Simulation summary

When ZrNbC2 in R-3m is calculated with r²SCAN, the theoretical density is 7.16 g/cc, the energy above the lowest-energy combination of other phases is -4 meV atom⁻¹, the cohesive energy is 7.68 eV atom⁻¹ and the D(EF) is 0.31 per eV per atom.